r2SCAN gives an O atom (bonded to 1 Ga and 2 Zn; 3.00 Å from the defect) at interstitial H (charge -1; as H on metal; nearest metals Ga at 1.6 Å, Zn at 2.0 Å, Ga at 2.8 Å, In at 3.0 Å and Ga at 3.3 Å) in InGaZnO4 in the amorphous phase (remark: such values missed their lab check; a learned potential made the glass; usually not the lowest form at this charge; includes a lasting rearrangement of the glass) a quadrupole coupling C_Q of ¹⁷O of 4.51 MHz and a field-gradient asymmetry η of 0.16.
r2SCAN with semicore states gives an O atom (bonded to 1 In and 2 Ga at 1.81 to 2.10 Å) in amorphous multicomponent oxide with In, Ga and Zn cations in a mole ratio of 1:4:1 (defect-free, quenched sample 1) (remark: such values missed their lab check; a learned potential made the glass) a quadrupole coupling C_Q of ¹⁷O of 5.64 MHz.
HSE06 on r2SCAN geometries gives an O atom (bonded to 1 Ga and 3 Zn at 1.86 to 2.17 Å) in amorphous In-Ga-Zn oxide (In:Ga:Zn = 1:2:1) (defect-free, quenched sample 3) (remark: such values missed their lab check; a learned potential made the glass) a quadrupole coupling C_Q of ¹⁷O of 1.80 MHz.
LAK on r2SCAN geometries predicts that an O atom (bonded to 2 In and 1 Zn; to 1 In and 3 Zn without the defect; 2.18 Å from the defect) at an O vacancy (charge +2; the missing O was bonded to 3 In; nearest metals In at 2.1 Å, In at 2.3 Å, In at 2.9 Å, Zn at 2.9 Å and Zn at 3.1 Å) in amorphous In-Zn mixed oxide with a molar In-to-Zn ratio of 1:5 (remark: such values missed their lab check; a learned potential made the glass; includes a lasting rearrangement of the glass) has a quadrupole coupling C_Q of ¹⁷O of 4.92 MHz.
LAK on r2SCAN geometries gives an O atom (bonded to 4 In; 2.68 Å from the defect) at an O vacancy holding two H (charge 0; as two H on metals; the missing O was bonded to 4 In; nearest metals In at 2.1 Å, In at 2.2 Å, In at 2.7 Å, In at 3.0 Å and In at 3.5 Å) in amorphous In-Zn mixed oxide with a molar In-to-Zn ratio of 2:1 (remark: such values missed their lab check; a learned potential made the glass; the structure isn't a minimum in HSE06) a quadrupole coupling C_Q of ¹⁷O of -2.15 MHz.
LAK on r2SCAN geometries predicts that an O atom (bonded to 1 In, 1 Ga and 2 Zn; 3.11 Å from the defect) at an O vacancy (charge 0; the missing O was bonded to 2 Ga and 1 Zn; nearest metals Ga at 1.3 Å, Ga at 1.3 Å, Zn at 3.0 Å, Zn at 3.0 Å and Zn at 3.5 Å) in amorphous multicomponent oxide with In, Ga and Zn cations in a mole ratio of 1:3:6 (remark: such values missed their lab check; a learned potential made the glass; includes a lasting rearrangement of the glass) has a quadrupole coupling C_Q of ¹⁷O of -2.63 MHz.
r2SCAN with semicore states gives an O atom (bonded to 2 In and 2 Zn at 1.95 to 2.60 Å) in amorphous In-Zn mixed oxide with a molar In-to-Zn ratio of 1:2 (defect-free, quenched sample 1) (remark: such values missed their lab check; a learned potential made the glass) a quadrupole coupling C_Q of ¹⁷O of -1.66 MHz.
LAK on r2SCAN geometries gives an O atom (bonded to 2 In and 1 Ga at 1.85 to 2.08 Å) in amorphous multicomponent oxide with In, Ga and Zn cations in a mole ratio of 3:1:2 (defect-free, quenched sample 5) (remark: such values missed their lab check; a learned potential made the glass) a quadrupole coupling C_Q of ¹⁷O of 4.49 MHz.
HSE06 on r2SCAN geometries gives an O atom (bonded to 1 In and 2 Ga; 2.30 Å from the defect) at an O vacancy (charge 0; the missing O was bonded to 1 In and 3 Ga; nearest metals Ga at 1.3 Å, In at 2.2 Å, Ga at 2.4 Å, Ga at 3.0 Å and In at 3.5 Å) in amorphous In-Ga oxide (In:Ga = 1:5) (remark: such values missed their lab check; a learned potential made the glass) a quadrupole coupling C_Q of ¹⁷O of 5.25 MHz.
HSE06 on r2SCAN geometries gives an O atom (bonded to 2 Ga and 1 Zn; to 1 In, 2 Ga and 1 Zn without the defect; 3.99 Å from the defect) at interstitial H (charge +1; as a hydroxyl; nearest metals Ga at 2.2 Å, Ga at 2.5 Å, Ga at 2.7 Å, In at 2.8 Å and Ga at 3.3 Å) in amorphous multicomponent oxide with In, Ga and Zn cations in a mole ratio of 2:2:1 (remark: such values missed their lab check; a learned potential made the glass) a quadrupole coupling C_Q of ¹⁷O of -4.83 MHz.
LAK on r2SCAN geometries predicts that an O atom (bonded to 1 In, 1 Ga and 1 Zn; 3.96 Å from the defect) at interstitial H (charge +1; as a hydroxyl; nearest metals In at 2.3 Å, In at 2.6 Å, Zn at 2.6 Å, In at 2.6 Å and In at 2.8 Å) in amorphous multicomponent oxide with In, Ga and Zn cations in a mole ratio of 4:1:1 (remark: such values missed their lab check; a learned potential made the glass) has a quadrupole coupling C_Q of ¹⁷O of 4.61 MHz.
r2SCAN predicts that an O atom (bonded to 3 Ga; 3.49 Å from the defect) at an O vacancy (charge +2; the missing O was bonded to 2 Ga and 1 Zn; nearest metals Zn at 2.6 Å, Ga at 2.9 Å, Ga at 3.0 Å, Ga at 3.1 Å and Ga at 3.2 Å) in amorphous Ga-Zn mixed oxide with a molar Ga-to-Zn ratio of 2:1 (remark: such values missed their lab check; a learned potential made the glass) has a quadrupole coupling C_Q of ¹⁷O of 4.42 MHz and a field-gradient asymmetry η of 0.70.